First-principles data

monoclinic La6P2NS3 in C2/m / r²SCAN+rVV10 / wavelength (dip in reflectance) 690 nm / reflectance (dip in reflectance) 4 %
RbCrSnS4 in Pm / r²SCAN+rVV10 / hole mass (along b) 0.46 m_e / hole mass (along a) 6.9 m_e
monoclinic Sc5Ir3 in C2/m / r2SCAN / nearest neighbours (Sc–Ir) 2.69 Å
orthorhombic Y2Ir3Si5 in Ibam / r2SCAN / mean interband ε2 from 800 to 2500 nm 30
rhombohedral Cu3VTe3Se in R3m / r2SCAN / electron density of states mass 4.6 m_e / effective density of conduction states at 300 K 2.5e+20 per cm³ / distance to the next conduction band 0.00 eV / hole mass 0.48 m_e / hole density of states mass 0.46 m_e / effective density of valence states at 300 K 7.9e+18 per cm³
cubic ScIrZnGa in F-43m / r2SCAN / interband ε2 (0.5 eV) 32 / interband ε2 (0.75 eV) 19 / interband ε2 (1 eV) 12 / interband ε2 (1.25 eV) 6.7 / interband ε2 (1.5 eV) 9.0 / interband ε2 (2 eV) 14
rhombohedral BiRhS2 in R-3m / r2SCAN / states at Fermi level with spin-orbit coupling 0.16 per eV per atom
rhombohedral CsRbPdH2 in R3m / r²SCAN+rVV10 / electron density of states mass 2.7 m_e / effective density of conduction states at 300 K 1.1e+20 per cm³ / distance to the next conduction band 1.47 eV / hole mass 3.9 m_e / hole density of states mass 12 m_e / effective density of valence states at 300 K 1e+21 per cm³